First-principles data

A Ga atom (bonded to 4 O at 1.83 to 1.87 Å) (the higher in coupling of 2 such) in amorphous phase of In-Ga-Zn-O with 1:3:2 cation stoichiometry (defect-free, quenched sample 5) was studied in r²SCAN with semicore states (remark: such values missed their lab check; a learned potential made the glass), where its ⁷¹Ga NMR quadrupolar coupling parameter C_Q equals 17.4 MHz.
cyclo[CH(SiCl)CHCHCHCH] on the Si termination of IrSi(011) (axis setting b < a < c) was studied in rev-vdW-DF2, where its d(Si_ads–Ir_surf), shortest equals 2.34 angstrom, its d(C_ads–Si_surf), shortest equals 1.93 angstrom, its d(C_ads–Ir_surf), shortest equals 2.18 angstrom, its internal Cl-Si bond length of the adsorbate equals 2.12 angstrom, its internal Si-C bond length of the adsorbate equals 1.90 angstrom and its max. C-C bond length (adsorbate) equals 1.56 angstrom.
The reaction Ru(EtCp)2 → Ru(EtCp)* + EtCp* (Ru(EtCp)2 = bis(ethylcyclopentadienyl)ruthenium) at a full inhibitor layer of butylphosphonic acid (bound by BuPO3H2 → PC4H10O3* + ½ H2; 5.4 per nm²) on clean W(110) surface (1.48 nm² cell, gas at 10 Pa) was studied in transition-state theory on r²SCAN+rVV10 (remark: not checked against measurements; a surface atom is drawn up, over an unknown barrier; from a constrained structure, not a true saddle; its electronic state is in doubt; with estimated vibrations), where its log10 of the forward prefactor in s⁻¹ at 250 °C, with the adsorbed state as the initial state equals 12.6 and its base-10 logarithm of the unimolecular rate constant from the adsorbed state in s⁻¹ at 250 °C equals -80.0.
A neutral N atom on P's site in clean (2×4)-reconstructed (001) surface of InP with mixed dimers (2.77 nm² cell) was studied in r²SCAN+rVV10 (remark: this method missed its lab check), where its segregation energy from the seventh atomic layer to the third atomic layer (negative if favourable) equals -0.26 eV and its segregation energy from the seventh atomic layer to the fifth atomic layer (negative if favourable) equals -0.16 eV.